With harmonic transition-state theory on rev-vdW-DF2, we obtain for the dissociation step *Al(CH3)3F → *Al(CH3)2F + *CH3 on the (0001) facet of Ru (remark: this method missed its lab check on barriers; a bond is so stretched that an adsorbate may be little more than its pieces; a pose with a barely broken bond is lower; a reactant or product has no intact minimum) a log10 of the forward rate constant in s⁻¹ (200 °C) of 11.8, a log10 of the forward rate constant in s⁻¹ (300 °C) of 11.9 and a log10 of the forward rate constant in s⁻¹ (400 °C) of 11.9.
Calculations on MoF2* → MoF* + F* on Mo(110) with 3.6 × 10¹⁴ F atoms/cm² present beforehand (A = 1.12 nm²) with harmonic transition-state theory on RPBE//rev-vdW-DF2 yield a log10 of the forward rate constant in s⁻¹ (200 °C) of 2.6, a log10 of the forward rate constant in s⁻¹ (300 °C) of 4.5, a log10 of the forward rate constant in s⁻¹ (400 °C) of 5.8 and a log10 of the backward rate constant in s⁻¹ (300 °C, per site at unit coverages) of 3.9.
With harmonic transition-state theory on optB88-vdW//rev-vdW-DF2, we obtain for the reaction Rh(C2H5)F5* → RhF5* + C2H5* on Rh(111) (remark: the same calculation in rev-vdW-DF2 missed its lab check on barriers; a much lower path may exist) a log10 of the forward rate constant in s⁻¹ (200 °C) of -1.5, a log10 of the forward rate constant in s⁻¹ (300 °C) of 0.9, a log10 of the forward rate constant in s⁻¹ (400 °C) of 2.6 and a log10 of the backward rate constant in s⁻¹ (300 °C, per site at unit coverages) of -2.3.
Calculations on the surface reaction CH(a) → C(a) + H(a) on the Ir(111) facet with harmonic transition-state theory on RPBE//rev-vdW-DF2 yield a log10 of the forward rate constant in s⁻¹ (200 °C) of 1.9, a log10 of the forward rate constant in s⁻¹ (300 °C) of 3.9, a log10 of the forward rate constant in s⁻¹ (400 °C) of 5.3 and a log10 of the backward rate constant in s⁻¹ (300 °C, per site at unit coverages) of 7.7.